Calculated properties

Task: estimate the SCAN result for ZnCd3STe3 (space group R3m) (remark: doubtful: it includes the strain energy of another functional's geometry).
Answer: enthalpy of mixing ΔH$_{mix}$ from the P$\bar{4}$3m end members Cd$_{4}$STe$_{3}$ and Zn$_{4}$STe$_{3}$ 7.84 meV/atom